{"compound": "α-quartz germania", "space_group": "P3_121", "system": "Y incorporated on the Ge sublattice, charge +2, spin 3/2, about C1 symmetry, nucleus: Ge with 4 O at 1.74 to 1.79 Å, 1.79 Å from the atom with the most spin", "method": "HSE06", "remark": "a lower, rearranged state exists; a state with opposed spins is lower; the ground state is unsure; the isotropic part lacks core polarization", "isotropic ⁷³Ge hyperfine coupling a [MHz]": 8.56, "axial ⁷³Ge hyperfine coupling b (A∥ = a + 2b) [MHz]": 0.15}
{"compound": "zinc-blende SiGe", "space_group": "F-43m", "system": "Co on Si's site, an ordered alloy, charge -1, spin 1, about Cs symmetry, nucleus: Ge with 1 Co at 2.36 Å and 3 Si at 2.39 to 2.40 Å, 2.36 Å from the atom with the most spin", "method": "PBEsol on HSE06 geometries", "remark": "the isotropic part lacks core polarization", "isotropic ⁷³Ge hyperfine coupling a [MHz]": -15.0, "axial ⁷³Ge hyperfine coupling b (A∥ = a + 2b) [MHz]": -2.15}
{"compound": "diamond-cubic germanium", "system": "substitutional W dopant, at the measured lattice, charge -1, spin 1/2, about D2d symmetry, nucleus: Ge with 4 Ge at 2.44 to 2.46 Å, 4.01 Å from the atom with the most spin, mean of 8 alike", "method": "DD-PBE0 on HSE06 geometries", "remark": "the isotropic part lacks core polarization", "isotropic ⁷³Ge hyperfine coupling a [MHz]": -1.89, "axial ⁷³Ge hyperfine coupling b (A∥ = a + 2b) [MHz]": -0.21}